Within HSE, ScCuCoGa (F-43m) (with the lattice vectors of ScIrCoGa) is found to have a calculated E_g of 0.00 eV.
CdHgSTe (Cm) was studied in SOGGA11, where its calculated E_g equals 0.71 eV.
Within GGA-PBEsol, CdLaLuSiO6 (R3) (on the lattice of MgLaLuSiO6) is found to have a calculated E_g of 4.33 eV.
γ-P3N5 (Imm2) (-3% uniaxial strain along [100], other dimensions held) was studied in DD-r²SCANH, where its calculated E_g equals 4.88 eV. When P3N5 (amorphous) is measured, the optical gap is 5.1 eV (film, approximate value).
Within DD-r²SCANH, HI (hydrogen iodide) (Cmc21) (under an applied pressure of 1 GPa) is found to have a calculated E_g of 5.13 eV.
Y6Ru4AgAu (I4/mmm) was studied in HSE, where its calculated E_g equals 0.00 eV.
CuAgHgSnS4 (I-4) was studied in PBEsol+D3(BJ)+U (remark: doubtful: the gap is so narrow that the bands may be crossed or inverted), where its calculated E_g equals 0.06 eV.
Within r²SCANh, YMoN3 (P21/m) is found to have a calculated E_g of 2.20 eV.
Within HSE, Ti2Ir3RhSn2 (C222) is found to have a calculated E_g of 0.00 eV.
Within PBEsol+SOC, SrSi (strontium monosilicide) (Pnma) is found to have a calculated E_g of 0.00 eV.
Within mBEEF, CuAlCOCl4 (P-1) (remark: doubtful: the cell may not be fully relaxed) is found to have a calculated E_g of 4.15 eV.
Within HSE, Sr2AuO2F (R-3m) is found to have a calculated E_g of 3.80 eV.
Within LDA (VWN), orthorhombic mercuric oxide (biaxially strained by +1% in the (001) plane) is found to have a calculated E_g of 1.29 eV. When unstrained HgO (montroydite, Pnma) is measured, the band gap is 1.9 eV.
CeScSi (I4/mmm) (biaxially strained by -3% in the (001) plane) was studied in HSE, where its calculated E_g equals 0.00 eV.
Within HSE, MgTiIrAl (F-43m) is found to have a calculated E_g of 1.62 eV.
Within M08-SO, Cu2CdSiSe4 (Pmn21) is found to have a calculated E_g of 3.71 eV.
Al7Sb (P-6m2) was studied in OFR2, where its calculated E_g equals 0.00 eV.
AuSn (I4/mmm) was studied in DFT-LDA, where its calculated E_g equals 0.00 eV. When AuSn (B8_1, P63/mmc) is measured, the band gap is 0 eV (a metal, no gap).
Within HSE, CH (P-3m1) is found to have a calculated E_g of 4.92 eV.
Within GGA-PBEsol, CdSrBiAsO6 (R3) is found to have a calculated E_g of 2.14 eV.
K3TlBr4 (Pm-3m) was studied in HSE, where its calculated E_g equals 3.74 eV.
Within DD-r²SCANH, Ba2SrO3 (Immm) is found to have a calculated E_g of 4.43 eV.
Rb2WOCl5 (I4mm) (+1.5% [001] uniaxial strain) was studied in BLYP, where its calculated E_g equals 0.00 eV.
Mg6Rh2Pd (P-3m1) was studied in HSE, where its calculated E_g equals 0.00 eV.